DFT results

TaCoPd [No. 12] by r²SCAN -> average Bader charge of Ta 1.29 e, average Bader charge of Co -0.44 e, average Bader charge of Pd -0.85 e
NbIrIn [No. 189] by r²SCAN -> average Bader charge of Nb 1.12 e, average Bader charge of Ir -1.38 e, average Bader charge of In 0.25 e